First-principles data

Sn2GeSi3N8 (space group Pm), -1.2% uniaxial strain along [001] by SevenNet-0 (machine-learned potential) → elastic strain energy 0.870 meV atom⁻¹, uniaxial stress (tension positive) -1.715 GPa
alpha-GaO4P (space group P3121), +3% shear strain between [1-100] and [0001] by PBEsol → elastic strain energy 1.260 meV atom⁻¹, shearing stress (τ) 1.074 GPa
Ge3Si (space group Pmn21), +1.5% uniaxial strain along [001], other dimensions held by MACE-MPA-0 (machine-learned potential) → elastic strain energy 2.172 meV atom⁻¹, uniaxial stress (tension positive) 2.012 GPa
Al6BaHfNi4 (space group P6/mmm), +1.2% biaxial strain in the (0001) plane by SevenNet-0 (machine-learned potential) → elastic strain energy 2.742 meV atom⁻¹, mean in-plane stress σ_∥ (positive = tensile) 2.165 GPa
InN2Sc (space group Cm), -1.5% uniaxial strain along [010] by PET-MAD-S 1.6+D3(BJ) (machine-learned potential) → elastic strain energy 3.007 meV atom⁻¹, uniaxial stress (tension positive) -5.430 GPa
O8TiVW2 (space group Immm), -2.4% biaxial strain in the (001) plane by PBE (remark: not the ground state; doubtful) → elastic strain energy 25.43 meV atom⁻¹
MgPbBi2 (space group P4/mmm), +1.2% biaxial strain in the (001) plane by PET-OMAD-S (machine-learned potential) → elastic strain energy 1.024 meV atom⁻¹, mean in-plane stress σ_∥ (positive = tensile) 0.488 GPa
Al2AsGaInP2Sb (space group Pm), +0.75% shear strain between [001] and [010] by WC → elastic strain energy 0.120 meV atom⁻¹, shearing stress (τ) 0.208 GPa
Al2MoN4W (space group P3m1), +0.75% uniaxial strain along [0001] by SevenNet-0 (machine-learned potential) → elastic strain energy 0.572 meV atom⁻¹, uniaxial stress (tension positive) 2.134 GPa
Ba2O6SnTi (space group P4/mmm), +1.2% uniaxial strain along [001] by PBE → elastic strain energy 1.162 meV atom⁻¹, uniaxial stress (tension positive) 2.419 GPa
FO2RbS (space group P21/m), +2% biaxial strain in the (001) plane, other dimensions held by SevenNet-0 (machine-learned potential) → elastic strain energy 1.617 meV atom⁻¹, mean in-plane stress σ_∥ (positive = tensile) 0.595 GPa
NbO5Ta (space group Pmm2), +1.8% shear strain between [010] and [100] by PBEsol → elastic strain energy 0.287 meV atom⁻¹, shearing stress (τ) 0.361 GPa
C2Co3Mg2Ni3 (space group P-4m2), -1.5% biaxial strain in the (001) plane by MACE-MPA-0 (machine-learned potential) → elastic strain energy 5.091 meV atom⁻¹, mean in-plane stress σ_∥ (positive = tensile) -5.121 GPa
C2NaO6Y (space group C2), -0.8% uniaxial strain along [100] by PBE → elastic strain energy 0.288 meV atom⁻¹, uniaxial stress (tension positive) -0.697 GPa
Al6NP5 (space group P31m), -1.2% biaxial strain in the (0001) plane by GFN1-xTB (tight binding) → elastic strain energy 2.868 meV atom⁻¹, mean in-plane stress σ_∥ (positive = tensile) -1.983 GPa
BaCaTi2O6 (space group P4/mmm), +1.6% uniaxial strain along [110] by CHGNet 0.3.0 (machine-learned potential) → elastic strain energy 2.159 meV atom⁻¹, uniaxial stress (tension positive) 3.408 GPa
Ga6N5P (space group Cm), +3% uniaxial strain along [010] by GFN1-xTB (tight binding) → elastic strain energy 5.071 meV atom⁻¹, uniaxial stress (tension positive) 3.725 GPa
CrGeTe3, nanosheet, -2.4% biaxial strain in its plane by MACE-MPA-0 (machine-learned potential) → elastic strain energy 10.65 meV atom⁻¹, mean in-plane 2D stress (positive = tensile) -1.791 N/m
N6NbTa5 (space group Cm), -3% uniaxial strain along [010], other dimensions held by PET-OMat-S (machine-learned potential) → elastic strain energy 21.79 meV atom⁻¹, uniaxial stress (tension positive) -20.54 GPa
C4GeSi4Sn (space group R3m), +0.8% biaxial strain in the (0001) plane by SevenNet-0 (machine-learned potential) → elastic strain energy 1.504 meV atom⁻¹, mean in-plane stress σ_∥ (positive = tensile) 2.264 GPa
MoSSe (space group P-6m2), -1.5% uniaxial strain along [11-20], other dimensions held by MACE-MPA-0+D3(BJ) (machine-learned potential) → elastic strain energy 3.277 meV atom⁻¹, uniaxial stress (tension positive) -3.782 GPa
Pt2Cu3Al5 (space group P4/mmm), -0.75% biaxial strain in the (001) plane by r²SCAN → elastic strain energy 0.953 meV atom⁻¹, mean in-plane stress σ_∥ (positive = tensile) -1.237 GPa
half-Heusler BiLuNi, -1% biaxial strain in the (001) plane by PBEsol → elastic strain energy 3.187 meV atom⁻¹, mean in-plane stress σ_∥ (positive = tensile) -2.225 GPa
GaInO3 (space group Cm), +2% uniaxial strain along [010] by PBE → elastic strain energy 2.573 meV atom⁻¹, uniaxial stress (tension positive) 3.300 GPa